[PBEsol + transition-state theory with r2SCAN vibrations] Pt2Al3 (P-3m1, #164), Al_Pt-V_Pt pair (remark: the same calculation in r2SCAN missed its lab check on diffusion in compounds; a lower path may exist): log10 of the defect diffusivity in the basal plane in cm²/s at 300 °C = -22.0
[RPBE + transition-state theory with r2SCAN vibrations] rhodium monosilicide (Pnma, #62), Rh_Si-V_Si pair (remark: the same calculation in r2SCAN missed its lab check on diffusion in compounds; a lower path may exist): log10 of the defect diffusion coefficient along the c axis in cm²/s at 300 °C = -14.6
[RPBE + transition-state theory with r2SCAN vibrations] Al-site vacancy at the Al-terminated surface of the CsCl-type RhAl(210) slab, ideal cut, lowest-energy termination (remark: the same calculation in r2SCAN missed its lab check on pure metals' adatoms): log10 of the defect diffusivity along [001] in cm²/s at 300 °C = -12.0, lg(δD) for surface mass transport parallel to [001], δD in cm³/s, T = 100 °C, stoichiometric crystal = -28.7, lg(δD) for surface mass transport parallel to [001], δD in cm³/s, T = 300 °C, stoichiometric crystal = -21.9, lg(δD) for surface mass transport parallel to [001], δD in cm³/s, T = 400 °C, stoichiometric crystal = -20.0
[RPBE + transition-state theory with r2SCAN vibrations] PdAl (P213), Al vacancy (remark: the same calculation in r2SCAN missed its lab check on diffusion in compounds): log10(D_defect / cm² s⁻¹) at 300 °C = -9.8